| formula | space group | system | expt. | theory | remark | result |
|---|---|---|---|---|---|---|
| Hf₄TiC₂N₃ | R3m | +0.75% uniaxial strain along [0001] | - | DFT-PBE | - | computed bandgap 0.00 eV |
| YHgV3O8 | Cmc21 | - | - | PBE+U | - | V/N 13.0 Å³/atom |
| TaV5CN5 | P3m1 | - | - | PET-OMAD-S (machine-learned potential) | without LO-TO splitting | highest Γ-point phonon frequency 709 cm⁻¹ |
| TiAg₃ | Pm3̄m | - | - | TPSS | - | V/N 17.4 Å³/atom |
| NbSi₂C₃ | I4̄m2 | -3% uniaxial strain along [001] | - | DFT-PBEsol | - | electronic density of states near the Fermi level (within about 0.2 eV) 0.398 states/eV per atom; strain-induced change in total energy 6.569 meV/atom; stress along the uniaxial loading direction (positive for tension) -5.540 GPa |
| ordered Sn₀.₇₅Ge₀.₂₅O₂ | I4̄2m | - | - | DFT-r2SCAN | - | V/N 10.8 Å³/atom |
| B11 TiCu | - | at 8 GPa | - | EAM (force field) | without LO-TO splitting | highest Γ-point phonon frequency 300 cm⁻¹ |
| CsLaCl₄ | R3̄m | at 4.5 GPa | - | SevenNet-0 (machine-learned potential) | without LO-TO splitting | highest Γ-point phonon frequency 248 cm⁻¹ |
| InGaAlAs₃ | Cm | - | - | GFN1-xTB (tight binding) | - | V/N 23.6 Å³/atom |
| SnSi₅Ge₆ | P4̄m2 | +1.12% shear strain between [110] and [001] | - | HSE06@PBE | - | computed bandgap 0.82 eV |
| Ni₂NCl | P3m1 | - | - | MS2 | - | electronic density of states near the Fermi level (within about 0.2 eV) 0.749 states/eV per atom; average electron speed at the Fermi level 2.724 10⁵ m/s |
| La₂YAl₃O₉ | P4/mmm | - | - | LAK | doubtful | directional harmonic mean hole mass ⟨1/mh*⟩⁻¹ 1.412 m₀ |
| tetragonal ZrO₂ | - | at 7.5 GPa | ZrO2 (tetragonal, P42/nmc): smallest direct gap 5.87 eV (film, nanostructure, 5 nm layers in Al2O3 nanolaminate, Al2O3 absorption subtracted, optical transmission and reflection) | GW (G0W0@PBE) | - | computed smallest valence-to-conduction band gap at the same k-point 5.719 eV |
| ordered Na₀.₇₅Li₀.₂₅S | P3̄m1 | -1.2% biaxial strain in the (0001) plane | - | vdW-DF-cx | - | computed bandgap 1.28 eV |
| YInGa₂Al₂P₆ | Cm | -2.4% biaxial strain in the (010) plane | - | HSE06@PBE | - | computed smallest valence-to-conduction band gap at the same k-point 1.931 eV |
| OsFe3B4 | Pm | -1% biaxial strain in the (001) plane | - | DFT-PBE | - | lattice constant a 4.060 angstrom; unit-cell parameter b 2.927 angstrom; c-axis length 5.738 angstrom; ρ 9.767 g/cm3; nearest-neighbor distance averaged over all atoms 1.967 angstrom; shortest Os nearest-neighbour distance 2.169 angstrom |